* reaction Ir(CH2CHCHCH2)(Cp)* → Ir(CH2CHCHCH2)* + (Cp)* on Ir(211): rev-vdW-DF2 (remark: DFT didn't follow the whole path) abs(ν_imag) at the TS, rigid slab 104 1/cm, ZPE correction to the forward barrier -0.02 eV